{"compound": "FeCo2Ir2ZnGa2", "space_group": "P-4m2", "method": "MACE-MPA-0 (machine-learned potential)", "volume [Å³/atom]": 13}
{"compound": "LaSc6AlN8", "space_group": "C2/m", "method": "PET-OMAD-S (machine-learned potential)", "formation energy [eV/atom]": -1.7}
{"compound": "NiGe", "space_group": "No. 198", "system": "-2% uniaxial strain along [111]", "method": "r²SCAN", "lattice constant a [Å]": 4.663, "density [g/cm³]": 8.608, "mean distance to the nearest neighbour [Å]": 2.424, "shortest distance from Ni to its first shell of neighbours [Å]": 2.393, "longest distance from Ni to its first shell of neighbours [Å]": 2.935, "mean transverse strain [%]": 0.735}
{"compound": "SrCaTi₄O₁₀", "space_group": "No. 1", "system": "-3% biaxial strain in the (100) plane", "method": "r²SCAN", "volume [Å³/atom]": 12}